Computed values

compound; space group; case; functional; remark; atomic volume [Å^3/atom]
ordered Cd0.6Hg0.2Zn0.2S; No. 160; -; SevenNet-0 (machine-learned potential); -; 25.2
Cr2Mn intermetallic; No. 12; biaxial ε_∥ = +3%, (010) plane; MEAM (force field); -; 12.5
HoAl2; Fd-3m; -; DFT-r2SCAN; not the ground state; 19.8
Ni3AgSn2Sb (nickel silver tin antimonide); No. 8; at 16 GPa; WC; -; 15.4